DFT results

wurtzite AlN, Fe interstitial (Feᵢ), charge state +2, free-carrier scattering neglected, defect concentration 1 × 10²⁰ cm⁻³, directionally averaged by PBEsol (partly with r2SCAN force constants) + T-matrix and Boltzmann transport (remark: the same calculation in r2SCAN missed its lab check on dopants that give free carriers; the defect's scattering is probably a little low) -> κ_L (300 K, massless defect, IFC perturbation only) 200 W/(m·K)
corundum (Al₂O₃), P-for-O substitution (P_O), neutral defect, S = 1/2, concentration 1 × 10²⁰ cm⁻³, directionally averaged by HSE06 (partly with r2SCAN force constants) + T-matrix and Boltzmann transport (remark: the same calculation in r2SCAN missed its lab check; leaves out scattering by the defect's spin or reorientation) -> lattice thermal conductivity at room temperature with defect scattering from the mass difference only 36.4 W/(m·K), κ_lat at room temperature with the defect modeled as a pure force-constant perturbation 28.5 W/(m·K)
zinc-blende AlP (space group F-43m), F on P's site, charge +2, F relaxed off the site, no free-carrier scattering, 1e20 defects/cm³ by r2SCAN + T-matrix and Boltzmann transport (remark: this method missed its lab check on dopants that give free carriers) -> lattice thermal conductivity at room temperature with defect scattering from the mass difference only 97.8 W/(m·K)
4H-SiC, Fe interstitial (Feᵢ), polytype 4H, defect charge +2, excl. free-carrier scattering, directional avg. by PBEsol (partly with r2SCAN force constants) + T-matrix and Boltzmann transport (remark: the same calculation in r2SCAN missed its lab check on dopants that give free carriers; the defect's scattering is probably a little low) -> lattice thermal conductivity at room temperature for a defect concentration of 1 × 10¹⁷ cm⁻³ 425 W/(m·K), κ_lat(300 K) at a defect concentration of 1×10¹⁸ cm⁻³ 418 W/(m·K), k_L (300 K, defect conc. 1e19 cm⁻³) 367 W/(m·K), 300 K lattice thermal conductivity at a defect density of 1E20 cm-3 208 W/(m·K), k_L (300 K, defect conc. 1e21 cm⁻³) 80.4 W/(m·K)
wurtzite ZnO (space group P63mc), Ga on Zn's site, charge +1, no free-carrier scattering, 1e20 defects/cm³, averaged over directions by r2SCAN + T-matrix and Boltzmann transport (remark: this method missed its lab check on dopants that give free carriers; the defect's scattering is probably a little low) -> phonon thermal conductivity at room temperature with mean free paths limited to 20 nm by boundary scattering 10.4 W/(m·K), phonon thermal conductivity at room temperature with mean free paths limited to 100 nm by boundary scattering 20.5 W/(m·K), phonon thermal conductivity at room temperature with mean free paths limited to 1000 nm by boundary scattering 33.4 W/(m·K)
zinc-blende BP (space group F4̄3m), F-for-P substitution (F_P), charge state +1, 1 unpaired electron, off-center F, free-carrier scattering neglected, defect concentration 1×10²⁰ cm⁻³ by r2SCAN + T-matrix and Boltzmann transport (remark: this method missed its lab check on dopants that give free carriers; leaves out scattering by the defect's spin or reorientation) -> lattice thermal conductivity at room temperature with defect scattering from the mass difference only 408 W/(m·K), κ_lat at room temperature with the defect modeled as a pure force-constant perturbation 125 W/(m·K)
zinc-blende GaAs (space group F-43m), Er on Ga's site, neutral by PBEsol (partly with r2SCAN force constants) + T-matrix and Boltzmann transport (remark: the same calculation in r2SCAN missed its lab check; from a small supercell, whose images affect the defect strongly) -> lattice thermal conductivity at room temperature for a defect concentration of 1 × 10¹⁷ cm⁻³ 35.7 W/(m·K), κ_lat(300 K) at a defect concentration of 1×10¹⁸ cm⁻³ 34.3 W/(m·K), k_L (300 K, defect conc. 1e19 cm⁻³) 28.2 W/(m·K), 300 K lattice thermal conductivity at a defect density of 1E20 cm-3 16.8 W/(m·K), k_L (300 K, defect conc. 1e21 cm⁻³) 7.18 W/(m·K)
zinc-blende BAs, Sb-for-B substitution (Sb_B), charge state q = 0 by r2SCAN + T-matrix and Boltzmann transport (remark: this method missed its lab check; rough, as it's largely extrapolated to long waves; rough, as its electronic state depends on the k-points; rough, as an atom is too loosely held to be harmonic) -> k_L (300 K, defect conc. 1e21 cm⁻³) 17.8 W/(m·K)
wurtzite GaN (space group P63mc), La on Ga's site, neutral, averaged over directions by HSE06 (partly with r2SCAN force constants) + T-matrix and Boltzmann transport (remark: the same calculation in r2SCAN missed its lab check; from a small supercell, whose images affect the defect strongly) -> lattice thermal conductivity at room temperature for a defect concentration of 1 × 10¹⁷ cm⁻³ 237 W/(m·K), κ_lat(300 K) at a defect concentration of 1×10¹⁸ cm⁻³ 226 W/(m·K), k_L (300 K, defect conc. 1e19 cm⁻³) 182 W/(m·K), 300 K lattice thermal conductivity at a defect density of 1E20 cm-3 92.4 W/(m·K), k_L (300 K, defect conc. 1e21 cm⁻³) 29.2 W/(m·K)
BN (space group F-43m), C on N's site, charge -1, no free-carrier scattering, 1e20 defects/cm³ by r2SCAN + T-matrix and Boltzmann transport (remark: this method missed its lab check on dopants that give free carriers; the defect's scattering is probably a little low) -> phonon thermal conductivity at room temperature with mean free paths limited to 20 nm by boundary scattering 66.7 W/(m·K), phonon thermal conductivity at room temperature with mean free paths limited to 100 nm by boundary scattering 212 W/(m·K), phonon thermal conductivity at room temperature with mean free paths limited to 1000 nm by boundary scattering 523 W/(m·K)
β-Si₃N₄, Li-for-Si substitution (Li_Si), charge state -3, free-carrier scattering neglected, defect concentration 1 × 10²⁰ cm⁻³, directionally averaged by PBEsol (partly with r2SCAN force constants) + T-matrix and Boltzmann transport (remark: the same calculation in r2SCAN missed its lab check on dopants that give free carriers; this method makes the pure crystal's conductivity far too high) -> lattice thermal conductivity at room temperature with defect scattering from the mass difference only 142 W/(m·K)
cubic diamond (C), As interstitial (Asᵢ), charge state +1, 2 unpaired electrons, free-carrier scattering neglected, defect concentration 1 × 10²⁰ cm⁻³ by HSE06 (partly with r2SCAN force constants) + T-matrix and Boltzmann transport (remark: the same calculation in r2SCAN missed its lab check on dopants that give free carriers; leaves out scattering by the defect's spin or reorientation; from a small supercell, whose images affect the defect strongly) -> phonon thermal conductivity at room temperature with mean free paths limited to 20 nm by boundary scattering 57.7 W/(m·K), phonon thermal conductivity at room temperature with mean free paths limited to 100 nm by boundary scattering 135 W/(m·K), phonon thermal conductivity at room temperature with mean free paths limited to 1000 nm by boundary scattering 218 W/(m·K)
α-Ga₂O₃, N-for-O substitution (N_O), charge state -1, free-carrier scattering neglected, defect concentration 1 × 10²⁰ cm⁻³, directionally averaged by HSE06 (partly with r2SCAN force constants) + T-matrix and Boltzmann transport (remark: the same calculation in r2SCAN missed its lab check on dopants that give free carriers) -> lattice thermal conductivity at room temperature with defect scattering from the mass difference only 14.7 W/(m·K)
diamond cubic Si (space group Fd-3m), Pb on Si's site, neutral by r2SCAN + T-matrix and Boltzmann transport (remark: this method missed its lab check) -> lattice thermal conductivity at room temperature for a defect concentration of 1 × 10¹⁷ cm⁻³ 162 W/(m·K), κ_lat(300 K) at a defect concentration of 1×10¹⁸ cm⁻³ 152 W/(m·K), k_L (300 K, defect conc. 1e19 cm⁻³) 120 W/(m·K), 300 K lattice thermal conductivity at a defect density of 1E20 cm-3 59.2 W/(m·K)
zinc-blende AlSb, Ga-for-Al substitution (Ga_Al), electrically neutral, 1x10^20 defects/cc by HSE06 (partly with r2SCAN force constants) + T-matrix and Boltzmann transport (remark: the same calculation in r2SCAN missed its lab check) -> lattice thermal conductivity at room temperature with defect scattering from the mass difference only 52.3 W/(m·K), κ_lat at room temperature with the defect modeled as a pure force-constant perturbation 66.6 W/(m·K)
MgO (space group Fm3̄m), Hf-for-Mg substitution (Hf_Mg), 1×10²⁰ cm⁻³ of defects in the +2 charge state, neglecting phonon-carrier scattering by r2SCAN + T-matrix and Boltzmann transport (remark: this method missed its lab check on dopants that give free carriers; the defect's scattering is probably a little low) -> phonon thermal conductivity at room temperature with mean free paths limited to 20 nm by boundary scattering 15.7 W/(m·K), phonon thermal conductivity at room temperature with mean free paths limited to 100 nm by boundary scattering 23.1 W/(m·K), phonon thermal conductivity at room temperature with mean free paths limited to 1000 nm by boundary scattering 29.3 W/(m·K)
zinc-blende InP (space group F-43m), interstitial Al, charge +3, no free-carrier scattering, 1e20 defects/cm³ by PBEsol (partly with r2SCAN force constants) + T-matrix and Boltzmann transport (remark: the same calculation in r2SCAN missed its lab check on dopants that give free carriers; the defect's scattering is probably a little low) -> κ_L (300 K, massless defect, IFC perturbation only) 20.3 W/(m·K)